{"compound": "SiIN(CH3)2_ads → SiN(CH3)2_ads + I_ads on silicon-terminated tetragonal WSi2(112)", "method": "optB88-vdW//rev-vdW-DF2", "remark": "the same calculation in rev-vdW-DF2 missed its lab check", "activation barrier relative to the adsorbed reactant [eV]": 0.11}
{"compound": "La_Ba substitutional defect at the 180° DW on (100) in tetragonal BaTiO3", "system": "under SrTiO3 epitaxial constraint on a and b, charge state +1, defect at (0, 0, 0) in paraelectric-cell coordinates, wall area per defect 65 Å²", "method": "LDA on r²SCAN+rVV10 geometries", "remark": "not checked against measurements; the defect partly reverses its neighbours; uncorrected for its images' field, which can attract the wall", "defect–wall interaction energy, with attraction counted as positive [eV]": 0.000, "magnitude of the energy change of the defect from one domain to the other [eV]": 0.000}
{"compound": "amorphous oxide with a metal composition of In:Ga:Zn = 2:1:2", "system": "O atom (bonded to 2 In and 2 Zn; 3.92 Å from the defect) at interstitial H (charge +1; as a hydroxyl; nearest metals Zn at 2.4 Å, In at 2.5 Å, Ga at 2.5 Å, Ga at 2.5 Å and Zn at 2.6 Å)", "method": "LAK on r²SCAN geometries", "remark": "such values missed their lab check; a learned potential made the glass", "¹⁷O NMR quadrupolar coupling parameter C_Q [MHz]": -1.37}
{"compound": "the Σ43 (556)[1-10] symmetric tilt grain boundary in bcc W", "method": "PBEsol", "remark": "the same calculation in r2SCAN missed its lab check", "GB energy [J/m2]": 2.554}
{"compound": "surface reaction Co(TMEDA)Cl2(ads) + Al(CH3)2Cl(ads) → Co(TMEDA)Cl(ads) + Al(CH3)2Cl2(ads) on CoAl(110) with Al/Co termination", "system": "tmeda: tetramethylethylenediamine", "method": "harmonic transition-state theory on rev-vdW-DF2", "remark": "this method missed its lab check on barriers; close to its periodic image, so may depend on the cell's size; only an estimate, as no saddle converged; further bonds break past the saddle", "log10 of the site-normalized forward rate constant in s⁻¹ at unit coverages, 200 °C": 5.4, "log10 of the site-normalized forward rate constant in s⁻¹ at unit coverages, 300 °C": 6.3, "log10 of the site-normalized forward rate constant in s⁻¹ at unit coverages, 400 °C": 7.0}
{"compound": "MoF6 surface species on an MoSi2(112) slab (tetragonal, Si-terminated)", "method": "rev-vdW-DF2", "nearest surface Si distance from adsorbate F [Å]": 1.69, "maximum Mo-F bond length within the adsorbate [Å]": 2.40}
{"compound": "amorphous HfO2 after Br-for-OH substitution at 6.7 nm⁻², from an initial OH coverage of 6.7 nm⁻²", "system": "1.20 nm² slab cell", "method": "r²SCAN+rVV10", "remark": "a rebuilt layer, which a real surface needn't reach; one patch of a glass that a learned potential made", "valence band edge of the slab, referenced to the vacuum level [eV]": -7.54, "lowest empty electronic level of the slab, measured from vacuum [eV]": -3.65}
{"compound": "CH3-terminated amorphous SiO2 (4.1 Si-CH3 nm⁻²)", "system": "C atom (in C4F5; bonded to 2 F and C, and to C of the surface) of reacted hexafluorobutadiene (split into C5H3F5 (with CH3 from the slab, with no bond to the surface) and F (on Si)), surface coverage 0.69 nm⁻²", "method": "r²SCAN+rVV10", "remark": "one small patch, and a learned potential made the glass; other products may be lower", "length of the shortest carbon–fluorine bond [Å]": 1.37, "largest bond length d(C–F) [Å]": 1.38, "d(C–C) [Å]": 1.49, "adsorbate–surface C–C bond length [Å]": 1.50, "vertical position with respect to the top non-H surface atom prior to adsorption [Å]": 1.8}
{"compound": "one Cr adatom on unsupported graphene with a double vacancy whose 4 dangling bonds are each capped by one H", "method": "rev-vdW-DF2 on r²SCAN+rVV10 geometries", "remark": "the same calculation in r2SCAN+rVV10 missed its lab check", "energy at the penetration transition state, referenced to the free atom [eV]": -0.43, "transition-state energy of through-layer migration, adatom on the pristine layer as reference [eV]": -0.02}
{"compound": "amorphous oxide with a metal composition of In:Ga:Zn = 1:4:1", "system": "O atom (bonded to 1 In and 2 Ga; 1.86 Å from the defect) at an O vacancy holding two H (charge +2; as one H on metal and a hydroxyl; the missing O was bonded to 1 In and 2 Ga; nearest metals Ga at 1.6 Å, Ga at 2.0 Å, In at 2.6 Å, Ga at 3.2 Å and Ga at 3.3 Å)", "method": "LAK on r²SCAN geometries", "remark": "such values missed their lab check; a learned potential made the glass", "¹⁷O NMR quadrupolar coupling parameter C_Q [MHz]": 4.66}
{"compound": "Si", "system": "substitutional gold atom (Au_{Si}), charge 0, spin 1/2, about C1 symmetry, nucleus: Au with 4 Si at 2.38 to 2.44 Å, part of the defect, 2.44 Å from the atom with the most spin", "method": "HSE06", "remark": "not the lowest state that a search found; the ground state is unsure", "Voronoi spin population of the atom [electrons]": 0.173, "spin-up minus spin-down s occupation in the atom's PAW sphere [electrons]": -0.004, "local p-channel spin population (PAW-sphere projection) [electrons]": 0.082, "d-orbital spin population in the atom's PAW sphere [electrons]": 0.036}
{"compound": "clean a-InGaZnO4 slab", "system": "Cl atom (bonded to 2 Zn of the surface) of reacted Cl2 (split into Cl (on Zn) and Cl (on O and Zn)), surface coverage 0.86 nm⁻²", "method": "r²SCAN on r²SCAN+rVV10 geometries", "remark": "one small patch, and a learned potential made the glass; other products may be lower", "Bader effective charge of chlorine in the ground state [e]": -0.57, "Bader charge on core-ionised Cl, counting the hole's positive charge [e]": 0.09, "gain in QTAIM electron population of the adsorbate due to the core hole (exaggerates the charge transfer)": 0.29}
{"compound": "c-In2O3", "system": "yttrium substituting for indium (Y_{In}), 1 × 10²⁰ cm⁻³ neutral defects on C2 indium sites", "method": "r²SCAN + T-matrix and Boltzmann transport", "remark": "this method missed its lab check", "lattice thermal conductivity at 300 K with defect scattering from the mass difference only [W/(m K)]": 13.3, "κL (300 K, defect IFC perturbation only) [W/(m K)]": 13.3}
{"compound": "substitutional Cu on the Ti site in amorphous Ti42C17N41", "system": "mean across local environments, one per site", "method": "r2SCAN", "remark": "not checked against measurements; a learned potential made the glass; some hops end in hardly any well; sites were chosen for an easy hop of the host's atom", "energy barrier for hopping into an adjacent Ti vacancy [eV]": 0.66}
{"compound": "Cu2O(100) with 5.6 bridging OH per nm² (a model of copper's native oxide)", "system": "reaction HfCp2Cl2 → Hf(C5H5)2Cl* + Cl* (HfCp2Cl2 = dichlorobis(cyclopentadienyl)hafnium), 1.43 nm² cell, gas at 10 Pa", "method": "transition-state theory on r²SCAN+rVV10", "remark": "this method missed its lab check on sticking probabilities; with estimated vibrations", "log10 of the attempt frequency for reaction from the adsorbed state in s⁻¹ at 250 °C": 12.8, "lg(k/s⁻¹) for the reaction starting from the adsorbed state, 250 °C": 10.8}
{"compound": "Mo", "space_group": "No. 229", "system": "interstitial C at the ⟨100⟩ edge dislocation, dislocation with b = ⟨100⟩ lying along ⟨011⟩ in the (011) slip plane, defect–image distance 8.9 Å along the line", "method": "r²SCAN on PBEsol geometries", "remark": "this method missed its lab check in other metals", "defect–dislocation binding energy, positive for attraction [eV]": 2.65}
{"compound": "MgO", "system": "carbon interstitial (C_{i}), at the energy minimum of the migration path", "method": "r2SCAN", "remark": "not checked against measurements", "V_rel (q = 0) [Å^3]": 18.0}
{"compound": "C", "space_group": "No. 227", "system": "slip by 1/2[1-10] on (111), glide-set plane", "method": "r2SCAN", "modulus of the Burgers vector for this slip [Å]": 2.517}
{"compound": "B-Ta2O5", "system": "fluorine interstitial (F_{i}), optimal growth conditions for doping, F at -2.88 eV on a chemical-potential scale where the pure element is 0", "method": "r²SCAN with HSE06 band edges", "remark": "a lower state may be missing; not checked against measurements", "ΔEf(q = 0) with the Fermi energy at the VBM [eV]": 3.53, "ΔEf(q = -1) with the Fermi energy at the VBM [eV]": 5.04, "midgap formation energy [eV]": 2.67}
{"compound": "O-terminated TiN(111) (1 ML of O on the sites of the next N layer, with H on one third of the O atoms)", "system": "surface O atom (bonded to H, and to C of the adsorbate; donating an H bond to O; 2.0 Å above the adsorbate-free surface's top heavy atom) beside reacted butanal (turned into C4H9O2 (with OH from the slab, on Ti)), surface coverage 1.08 nm⁻²", "method": "r²SCAN on r²SCAN+rVV10 geometries", "remark": "an idealized termination; other products may be lower", "Bader effective charge of oxygen in the ground state [e]": -1.21}
{"compound": "process e⁻ + Ir(OH)2 → Ir(OH)⁻ + OH (DEA, gas phase)", "method": "ωB97M-V//ωB97X-D3(BJ)", "remark": "not checked against measurements; a ground state's spin is unsure; spin-contaminated", "thermodynamic threshold energy at 0 K [eV]": 2.75}
{"compound": "the aqueous cleavage of the Si-O bond of Si(CH3)3-OSi(OH)3 (a cluster model of a silylated oxide or low-k film) by H2SO4", "system": "3 further explicit waters, etchant at 1 mol/L, its parts already together, direct path with no adduct", "method": "B3LYP-D4/C-PCM", "remark": "this method missed its lab check", "Gibbs energy change at 25 °C on going from the structure at the foot of the ωB97M-V barrier to the one at its top [kJ/mol]": 102.9}
{"compound": "rutile (100) TiO2/SnO2 SL", "system": "alternating 2 and 1 cation planes, zero stress", "method": "PBEsol", "remark": "not checked against measurements; the rutile cell can't hold a distortion that may lower it", "relative energy vs. 0.667 rutile TiO2 + 0.333 rutile SnO2 [meV per formula unit]": 54.9}
{"compound": "bare (0001)-oriented ruthenium surface", "system": "C atom (bonded to H and 2 C, and to Ru of the surface; one of 5 alike) of intact adsorbed benzaldehyde, surface coverage 0.99 nm⁻²", "method": "r²SCAN ΔSCF on r²SCAN+rVV10 geometries", "remark": "not checked against measurements", "core-level C 1s binding-energy shift (relative to C bonded to H and 2 C in gaseous benzaldehyde, 1.39 and 1.39 Å from its heavy neighbours, after adding the adsorbate-free surface's work function) [eV]": -1.42, "initial-state part of the C 1s shift (relative to C bonded to H and 2 C in gaseous benzaldehyde, 1.39 and 1.39 Å from its heavy neighbours, after adding the adsorbate-free surface's work function) [eV]": 1.26, "final-state (screening) part of the C 1s shift (relative to C bonded to H and 2 C in gaseous benzaldehyde, 1.39 and 1.39 Å from its heavy neighbours, after adding the adsorbate-free surface's work function) [eV]": -2.68}